Simulation summary

We ran HSE06 hybrid DFT on C on O's site next to a vacancy of O in HfO2 (Pca21) (charge +3, spin 1/2, on the O site with 3 Hf at a mean 2.10 Å and the O site with 4 Hf at a mean 2.18 Å, about C1 symmetry, nucleus: Hf with 7 O at 2.03 to 2.26 Å, 4.72 Å from the atom with the most spin) (remark: the electron may be partly the host's own; the isotropic part lacks core polarization) and found that its Hf-177 isotropic HFCC is 13.5 MHz and its dipolar ¹⁷⁷Hf hyperfine coupling constant T (A∥ = a_iso + 2T) is 0.76 MHz.